First-principles data

## Sn substituting for one Si atom at a depth of 4.6 Å in Si/Ti-terminated C54-TiSi2(131), unit cell with a < b < c
rev-vdW-DF2 results
remark: this method missed its lab check on pure metals
substitution energy (Sn taken from solid α-Sn, Si returned to solid Si): 1.29 eV